Calculated properties

SnSi11 (space group #8); PET-OMAD-S (machine-learned potential); ΔEf 0.0 eV per atom
InAlAsSb (space group #160); DFT-PBE; a 4.396 Å; cell parameter along the c axis 21.41 Å; crystallographic density Dx 4.707 g/cm³; mean nearest-neighbour (NN) spacing 2.585 Å; minimum first-shell coordination distance d_min of Sb 2.692 Å; longest Sb bond length in the first coordination shell 2.865 Å
BaAlSi (space group P-6m2), -1.5% biaxial strain in the (0001) plane, other dimensions held; DFT-PBEsol (remark: without LO-TO splitting); highest-frequency Γ mode without LO–TO splitting 444 cm^-1
In4P2AsSb (space group #160), -0.8% equibiaxial strain in (0001); PBE+D3; mean atomic volume 29 Å³/atom
ZrVSe2Te2, 2D form; DFT-r2SCAN (remark: doubtful); ΔEf -0.9 eV per atom
iron(II) iodide (FeI2), 2D form; DFT-PBE; electronic DOS in a window of about ±0.2 eV centered on the Fermi energy 1.074 states/eV per atom; spin polarisation in the vicinity of the Fermi level -99.92 %; average two-dimensional elastic modulus E2D 29.12 N/m; maximum local spin moment 3.312 μB
Cu2InAlO4 (space group #12); DFT (LDA); calculated band-gap energy 0.9 eV
YSc2N3 (space group #63), -0.75% axial strain in the [010] direction; PET-OMat-S (machine-learned potential); mean atomic volume 15 Å³/atom
L10 AuCu (space group #123); DFT-PBEsol; electronic DOS in a window of about ±0.2 eV centered on the Fermi energy 0.306 states/eV per atom; mean Fermi velocity ⟨vF⟩ 10.71 10⁵ m/s; Voigt–Reuss–Hill shear modulus 37.74 GPa; Hill-averaged Young's modulus 105.5 GPa; single-crystal elastic constant C11 206.8 GPa; single-crystal elastic constant C12 148.6 GPa [observed: AuCu (fcc, Fm-3m): Young's modulus = 102.97 GPa (polycrystal)]
Ba2Zr2Pt3O8 (space group I4/mmm); DFT-PBE (remark: doubtful); electronic DOS in a window of about ±0.4 eV centered on the Fermi energy 0.495 states/eV per atom
CoPd (space group P-6m2), on the lattice of CoCu; DFT-PBE; net spin moment 1.1 Bohr magnetons per atom [observed: unstrained CoPd (Fm-3m): saturation moment per atom = 1.16 μB (extrapolated to 0 K and infinite field, magnetic induction)]
NbSn2Te6 (space group #12); PET-OMat-S (machine-learned potential) (remark: without LO-TO splitting); highest-frequency Γ mode without LO–TO splitting 177 cm^-1
dicobalt silicide (Co2Si) (space group #194); DFT-PBE; electronic DOS in a window of about ±0.2 eV centered on the Fermi energy 0.820 states/eV per atom
SnGe (space group #216); DFT-PBE; a 6.219 Å; crystallographic density Dx 5.285 g/cm³; mean nearest-neighbour (NN) spacing 2.693 Å
ScAl4BN6 (space group #156); PET-OMat-S (machine-learned potential); single-crystal elastic constant C11 164.3 GPa; single-crystal elastic constant C12 274.3 GPa; single-crystal elastic constant C13 100.3 GPa; single-crystal elastic constant C33 384.6 GPa; single-crystal elastic constant C44 52.28 GPa
La2RuInO6 (space group #225); DFT (LDA); mean atomic volume 13 Å³/atom
MgNi2O3 (space group #164), -2% equibiaxial strain in (0001); DFT-PBEsol; mean atomic volume 9 Å³/atom
RbAu3S2 (space group #12), -0.75% axial strain in the [010] direction; DFT-PBE (remark: doubtful); hole conductivity effective mass (directional harmonic mean) 1.470 m_e
germanium selenide (GeSe), 2D form, +1.2% uniaxial strain along the shortest lattice vector; HSEsol; EA 3.4 eV
AuCdSn2 (space group #164), (10-10)-plane biaxial strain: +3%, cell clamped out of plane; DFT-PBEsol (remark: doubtful); strain energy per atom 16.79 meV per atom
InGa3Se4 (space group #156); PBE+D3(BJ); wavenumber of the lowest-lying optical phonon at the Brillouin zone centre (negative if imaginary) 20.11 cm^-1
CTi2O6 (space group #5); DFT-PBEsol; Ti-site bond length averaged over the 4 nearest neighbours 1.812 Å
AuLiTe4 (space group P2/c); DFT-r2SCAN; Li-site bond length averaged over the 6 nearest neighbours 3.055 Å
LiSc2Ga2 (space group #127), (100)-plane biaxial strain: +2.4%, cell clamped out of plane; r2SCAN+rVV10 (remark: doubtful: the k-mesh, or the interpolation on it, may be too coarse); electronic DOS in a window of about ±0.2 eV centered on the Fermi energy 0.709 states/eV per atom
MoReS4 (space group Pm), +1% uniaxial strain along [100]; PW91; electronic DOS in a window of about ±0.2 eV centered on the Fermi energy 0.524 states/eV per atom
Al2Ru (space group #164); PET-OMAD-S (machine-learned potential) (remark: without LO-TO splitting); highest-frequency Γ mode without LO–TO splitting 359 cm^-1
inverse Heusler Mn2CoAl, +2.4% equibiaxial strain in (001); DFT-r2SCAN; maximum local spin moment 3.541 μB
RbVO2 (space group #123); DFT-PBE; electronic DOS in a window of about ±0.2 eV centered on the Fermi energy 0.896 states/eV per atom; mean Fermi velocity ⟨vF⟩ 1.547 10⁵ m/s; spin polarisation in the vicinity of the Fermi level 100 %; maximum local spin moment 2.587 μB
Zr2GeSiS2 (space group P-4m2), -1.6% biaxial strain in the (001) plane; PET-OMat-S (machine-learned potential); strain energy per atom 7.328 meV per atom; avg. in-plane stress (+ = tension) -4.304 GPa
Cu2BaO2 (space group #15), at the lattice parameters of Cu2PbO2; DFT-PBEsol; mean nearest-neighbour (NN) spacing 1.918 Å; Ba-site bond length averaged over the 4 nearest neighbours 2.504 Å
CaZnO2 (space group #156), (0001)-plane biaxial strain: +2%, cell clamped out of plane; PET-OMat-S (machine-learned potential); strain energy per atom 9.076 meV per atom; avg. in-plane stress (+ = tension) 5.757 GPa
CdHgS2 (space group #115), (001)-plane biaxial strain: -2.25%, cell clamped out of plane; Stillinger-Weber (force field) (remark: without LO-TO splitting); highest-frequency Γ mode without LO–TO splitting 382 cm^-1